Computed values

tetragonal CeNi2SiGe in I4mm, #107, (100) surface plane, t_film = 4.1 Å / SevenNet-l3i5 (machine-learned potential) / surface energy: 1.2 J/m²
CsInSe3 in P21/c, (100) surface, 8.0 Å film / DFT (PBEsol) / computed band gap: 1.8 eV
orthorhombic In2Ga in Fmmm, #69, (010) surface plane, t_film = 11.9 Å / DFT (PBEsol) / computed band gap: 0.0 eV
orthorhombic WSnTe4 in Imma, #74 / DFT (LDA) (remark: doubtful: it includes the strain energy of another functional's geometry) / formation energy: 0.0 eV per atom
rhombohedral CdAl4 in R-3m, #166 / SevenNet-0 (machine-learned potential) (remark: without LO-TO splitting) / highest zone-center phonon: 262 cm⁻¹
monoclinic In2Ga2N3As in Pm, #6 / DFT (PBE) / lattice constant a: 5.862 Å / lattice constant b: 3.582 Å / lattice constant c: 6.288 Å
monoclinic ZrPtS2Se2 in Pm, #6, free-standing 2D crystal, 1-layer / r2SCAN+D3(BJ) / computed smallest direct gap: 1.273 eV
TiNbRu2 in Fm-3m / SevenNet-l3i5 (machine-learned potential) / volume: 15 Å³ per atom
tetragonal Zn4ZrSb2As2 in P4/mmm, #123, Bi at the Zr position (Bi_Zr), 1-in-4 replacement / DFT (PBEsol) / density of states within about 0.4 eV of the Fermi level: 0.263 states/eV per atom
Ti3MoSi4 in Pmmm, neutral Mo-on-Ti antisite (site 3 of 3), under -1.5% of biaxial strain in the (010) plane (on the ordered crystal's own axes), 32-atom cell / DFT (PBE) / density of states within about 0.4 eV of the Fermi level: 0.625 states/eV per atom
monoclinic GaAlAsP in Pm, #6 / SCAN (remark: doubtful: it includes the strain energy of another functional's geometry) / energy of mixing from GaAlAs2 and GaAlP2 in the Pmn21 structure: 7.008 meV/atom
Ag3AsS4 in P-43m, Ge substituting for As, 1 in 4 / DFT (LDA) (remark: doubtful: it includes the strain energy of another functional's geometry) / substitution energy: -1.2 eV
monoclinic Cs4Si2As3P in Cm, #8 / PBE+D3(BJ) / electron effective mass: 0.56 electron masses
trigonal In2GaAl3P6 in P31m, #157 / DFT (PBEsol) (remark: doubtful: it includes the strain energy of another functional's geometry) / formation energy: -0.4 eV per atom
orthorhombic platinum silicide in Pnma, #62, (001) surface plane, t_film = 6.0 Å / DFT (PBE) / work function: 4.7 eV; vs lab value: PtSi (Pnma): work function = 4.97 eV
rhombohedral Hf2BO in R-3m, #166 / DFT (PBE) / computed band gap: 0.0 eV
Pb3CdS4 in R-3m, In substituting for Cd, 1 in 4 / DFT (PBE) / lattice constant a: 4.163 Å / lattice constant c: 40.84 Å / mean distance from the doped site to its 6 nearest neighbours: 2.849 Å / change in volume per atom: 0.591 %
chalcopyrite silver indium selenide in I-42d, #122, (110) surface plane, t_film = 13.1 Å / DFT (r2SCAN) / ionization energy: 5.8 eV
Cs2SiAs2 in Ibam, neutral As-on-Si antisite, 30-atom cell, from the pure elements / MACE-MPA-0+D3(BJ) (machine-learned potential) / formation energy: 1.2 eV
monoclinic ordered Si0.5Ge2.5N4 in Pm, #6, neutral Cu interstitial (Cu_i), 28-atom simulation cell, with respect to the elemental phases / MACE-MPA-0+D3(BJ) (machine-learned potential) / formation energy: 1.9 eV
orthorhombic Lu2YN3 in Immm, #71, (010) surface plane, t_film = 9.6 Å / DFT (PBEsol) (remark: doubtful: it includes the strain energy of another functional's geometry) / surface energy: 1.3 J/m²
WN in P63mc, (10-10) surface, 5.1 Å film / SevenNet-l3i5 (machine-learned potential) / surface energy: 1.2 J/m²
tetragonal CuCr2Se4 in I4_1/amd, #141, Zn at the Cu position (Zn_Cu), 1-in-4 replacement / MS2 (remark: doubtful: it includes the strain energy of another functional's geometry) / substitution energy: -1.0 eV
PtSSe in P-3m1, neutral Pt interstitial, 24-atom cell, from the pure elements / vdW-DF-C09 (remark: doubtful: it includes the strain energy of another functional's geometry) / formation energy: 2.6 eV
ZrSi2-type hafnium disilicide, neutral Si monovacancy (V_Si) (next to 4 Hf and 4 Si), 30-atom host supercell / LAK / density of states within about 0.4 eV of the Fermi level: 0.227 states/eV per atom
Mg2Fe2Cl2I5Br, free-standing 2D crystal / DFT (r2SCAN) / magnetic moment: 0.7 μB per atom
trigonal Au5CoSn6 in P-3m1, #164, neutral Au monovacancy (V_Au) (site 3 of 3), 36-atom simulation cell, with respect to the elemental phases / DFT (PBEsol) / formation energy: 1.0 eV
Al3P2As in C222, neutral Al interstitial, 24-atom cell, from the pure elements / PBE+D3 (remark: doubtful: it includes the strain energy of another functional's geometry) / formation energy: 3.5 eV
cubic diruthenium phosphide in Fm-3m, #225, (111) surface plane, t_film = 6.3 Å / DFT (r2SCAN) / surface energy: 1.9 J/m²
C40 tantalum disilicide in P6_422, #181, (0001) surface plane, t_film = 11.0 Å / DFT (PBEsol) / work function: 4.5 eV; vs lab value: TaSi2 (P6222): work function = 4.71 eV (298 K)
monoclinic ordered HfS0.75Se1.25 in Cm, #8, free-standing 2D crystal, 1-layer / PBE+D3(BJ) / hole mass (harmonic mean over directions): 0.190 m_e
trigonal BiSb2Te3 in P3m1, #156 / PBE+D3(BJ) / lattice constant a: 4.337 Å / lattice constant c: 23.48 Å